r2SCAN+rVV10 run on AuBi2, (111) film, about 8 Å thick finished: E_vac − E_F = 4.13 eV
DFT-PBEsol run on PtPdSi2 (Pmc21), (010) surface, 12.0 Å film finished: E_vac − E_F = 4.81 eV
DFT (LDA) run on GaSb (I-4m2), (100) surface, 10.9 Å film finished: E_vac − E_F = 4.61 eV [experiment: GaSb (F-43m): work function 4 eV (single crystal, (100) face, p-type)]
DFT-PBEsol run on Hf₂Ti₂C₃N (R-3m, no. 166), (11-20) face, 6.3 Å thick film finished: E_vac − E_F = 3.43 eV
DFT-PBEsol run on VReB4 (P-6m2), (11-20) surface, 5.7 Å film finished: E_vac − E_F = 4.49 eV
rev-vdW-DF2 run on TiSnTaS₆ (R3, no. 146), nanosheet, 2 layers thick (remark: doubtful) finished: E_vac − E_F = 5.89 eV
DFT-PBEsol run on MgHg₂ (I4/mmm, no. 139), (100) face, 7.8 Å thick film finished: E_vac − E_F = 4.07 eV
DFT-PBE run on MoCoNiSi₆ (I4mm, no. 107), (100) face, 7.3 Å thick film finished: E_vac − E_F = 4.71 eV
optB88-vdW run on W, (110) face, 11.3 Å thick film finished: E_vac − E_F = 4.99 eV [experiment: work function 5.25 eV (bcc, single crystal, (110) face, field emission retarding potential)]
DFT-PBE run on MoP (P-6m2), (11-20) surface, 11.3 Å film finished: E_vac − E_F = 4.57 eV
DFT-r2SCAN run on TaVN (P4/nmm), (100) surface, 7.6 Å film finished: E_vac − E_F = 3.82 eV
DFT-PBE run on CoPd, (11-20) film, about 8 Å thick, with Cu for the outermost Pd finished: E_vac − E_F = 4.41 eV
DFT-PBE run on Ru, (10-10) slab, ~9 Å thick, outermost Ru replaced by Pt finished: E_vac − E_F = 5.39 eV
DFT (LDA) run on SrCu₄As₂ (R-3m, no. 166), (10-10) face, 6.1 Å thick film finished: E_vac − E_F = 3.81 eV
DFT (LDA) run on GeBi₂Te₄, Te-site Br (next to 6 Bi) in a sheet, doped with 6.25% bromine, biaxially strained in-plane by +3% (remark: doubtful) finished: E_vac − E_F = 4.54 eV
DFT-PBE run on Ag₃Pt (Pm-3m, no. 221), (111) face, 6.9 Å thick film finished: E_vac − E_F = 4.75 eV
DFT (LDA) run on TaAsCl (R3m, no. 160), nanosheet, 1-layer-thick film (remark: doubtful) finished: E_vac − E_F = 5.25 eV
revPBE run on Ta2As3P (Cm), (010) surface, 8.3 Å film finished: E_vac − E_F = 4.46 eV
revPBE run on TiTaSiGe (Pmn2₁, no. 31), (100) face, 7.0 Å thick film finished: E_vac − E_F = 4.18 eV
DFT-PBE run on PdZnAl₄ (I422, no. 97), (100) face, 6.2 Å thick film finished: E_vac − E_F = 4.40 eV
revPBE+D3(BJ) run on ZnAl₂S₄ (R3m, no. 160), nanosheet, 1-layer-thick film (remark: doubtful) finished: E_vac − E_F = 3.01 eV
DFT-PBE run on Hf₅C₂N₃ (R-3m, no. 166), (100) face, 8.3 Å thick film finished: E_vac − E_F = 4.80 eV
DFT-PBE run on YGa₂, (11-20) slab, ~13 Å thick, outermost Ga replaced by Li finished: E_vac − E_F = 3.59 eV
DFT-PBEsol run on Co₃Pd₂ (I4/mmm, no. 139), (110) face, 3.7 Å thick film finished: E_vac − E_F = 4.90 eV
DFT-PBEsol run on anti-NiAs-type NbN, (10-10) face, 7.8 Å thick film finished: E_vac − E_F = 3.59 eV [experiment: NbN (phase not stated): work function 3.92 eV]
DFT-PBE run on HfZr₂N₃ (Immm, no. 71), (001) face, 9.6 Å thick film finished: E_vac − E_F = 2.69 eV
DFT-PBE run on NiAuSn₈ (C222, no. 21), (010) face, 5.8 Å thick film finished: E_vac − E_F = 4.18 eV
DFT (LDA) run on Ta₂TeS₃, nanosheet finished: E_vac − E_F = 5.59 eV
DFT-r2SCAN run on TiGe (P6₃/mmc, no. 194), (0001) face, 15.2 Å thick film finished: E_vac − E_F = 4.67 eV
DFT-PBEsol run on Ni₂In₃, (0001) slab, ~11 Å thick, outermost In replaced by Ag finished: E_vac − E_F = 4.06 eV
DFT-r2SCAN run on Co (Fm-3m, no. 225), (110) face, 5.0 Å thick film finished: E_vac − E_F = 4.49 eV [experiment: Co (fcc, Fm-3m): work function 5 eV]
DFT-PBEsol run on Bi₂Te₃, Te-site Br (3-fold site) in a sheet, 4.76% Br doping (remark: doubtful) finished: E_vac − E_F = 4.11 eV